At the PBE+D3(BJ) level, ordered In₂S₀.₅Se₀.₅Te₂ (C2/m, No. 12) (at 4 GPa) shows a unit cell dimension a of 18.09 Å, a lattice parameter b of 4.073 Å, a c-axis length of 7.040 Å, a density ρ of 6.977 g/cm³ and a mean nearest-neighbor separation of 2.841 Å.